[HSE06-D3(BJ)//r2SCAN+rVV10 with a CCSD(T) cluster correction] amorphous SiO2 with 4.1 OH per nm², etch step (*O)3SiF + HCl(g) + H2O(g) → (*O)2SiClF + *OH + H2O(g) (HCl breaking the Si-O back bond, with H2O as the proton's relay), at the Si that starts bonded to F at 1.58, O at 1.60, O at 1.61 and O at 1.63 Å, whose 1.63 Å bond breaks, 1.45 nm² cell (remark: not checked against measurements; one patch of a glass that a learned potential made; one site of one small amorphous model; the reference surface relaxed to a lower form; the surface is metastable, as it has a lower form): total binding energy of the two coadsorbed reactants relative to the free molecules and surface (negative if bound) = -0.80 eV, reaction energy from separated reactants to separated products = -0.61 eV, adsorbed product complex energy with respect to the isolated reactants = -1.33 eV, E_des of the gaseous product = 0.73 eV
[rev-vdW-DF2//r2SCAN+rVV10] Si(110), with one H on each top Si atom, etch step (*Si)(*SiH)2SiH + HF(g) + H2O(g) → (*SiH)2SiHF + *SiH + H2O(g) (HF breaking the Si-Si back bond, with H2O as the proton's relay), 1.25 nm² cell (remark: not checked against measurements): total binding energy of the two coadsorbed reactants relative to the free molecules and surface (negative if bound) = -0.66 eV, reaction energy from separated reactants to separated products = -0.58 eV, overall reaction energy at the best site identified (reactants and products both separated) = -0.64 eV, adsorbed product complex energy with respect to the isolated reactants = -0.79 eV, E_des of the gaseous product = 0.21 eV